Computed values

With r2SCAN+rVV10, we obtain for Bi substituting for Se (next to 4 Zn) in HgZn3Se2Te2 (space group P3m1) (1 in 8) (remark: doubtful: the moment doesn't fit the electron count, so bands are partly filled on this k-mesh) a net spin moment of the cell of 0.556 μB and a largest spin moment on one atom of 0.082 μB. With HLE17, we obtain for F on the Cl site (3-fold site) in Cl8Mn3Na2 (space group R-3m) (site fraction 1/16) a net spin moment of the cell of 29.96 μB and a largest spin moment on one atom of 4.637 μB. With r2SCAN, we obtain for Te on the Cu site in 3R-CuLaO2 (with 25% tellurium) a net spin moment of the cell of 1 μB and a largest spin moment on one atom of 0.154 μB. With r2SCAN, we obtain for a neutral Pd vacancy (site 2 of 2) in CrPtPd6 (space group P4/mmm) (32-atom cell) (remark: doubtful) a net spin moment of the cell of 8.636 μB. Calculations on Co substituting for Li in K2LiAlH6 (space group Fm-3m) (1 in 4) with r2SCAN yield a net spin moment of the cell of 2 μB and a largest spin moment on one atom of 1.817 μB. With rev-vdW-DF2, we obtain for In on the Zn site in ilmenite-type O3TiZn (space group R-3) (site fraction 1/8) a net spin moment of the cell of 0.998 μB and a largest spin moment on one atom of 0.273 μB. Calculations on Ta on the vanadium site in MoSe2Te2V (space group P-6m2) (site fraction 1/4) with HSE06+D3(BJ) yield a net spin moment of the cell of 4.051 μB and a largest spin moment on one atom of 1.579 μB. With r2SCAN, we obtain for Sc substituting for Zn in zinc-blende ZnSe (space group F-43m) (1 in 16) (remark: doubtful) a net spin moment of the cell of 0.926 μB and a largest spin moment on one atom of 0.553 μB. Calculations on Cl on the O site (site 3 of 4) in Ca3Mn2O7 (space group Cmc2_1) (site fraction 1/28) with r2SCAN (remark: not the ground state) yield a net spin moment of the cell of 25 μB and a largest spin moment on one atom of 2.815 μB. With AM05, we obtain for Pt on the Nb site in LiNbO2 (space group P6_3/mmc) (site fraction 1/8) (remark: doubtful) a net spin moment of the cell of 0.001 μB and a largest spin moment on one atom of 0.000 μB. With rVV10, we obtain for Ir on the Ge site in As2Ge2Te5 (space group P-3m1) (site fraction 1/8) (remark: doubtful) a net spin moment of the cell of 0.481 μB and a largest spin moment on one atom of 0.073 μB. With LDA, we obtain for S substituting for O in Ca4IrO6 (space group R-3c) (1 in 24) a net spin moment of the cell of 3.945 μB and a largest spin moment on one atom of 0.566 μB.